Calculated properties

Mo(110) surface covered by half a monolayer of oxygen on triply coordinated sites in a (2×1) pattern, full inhibitor layer of butanethiol (bound by BuSH → C4H9S* + ½ H2), 1.82 nm² cell, 5.0 molecules per nm² | r²SCAN+rVV10 | mean S-Mo bond length to the surface: 2.50 Å | mean net Bader charge of the largest adsorbed fragment per molecule: -0.38 e | change in the cell's dipole moment from the uninhibited surface (positive if its positive end points outward): 1.90 e Å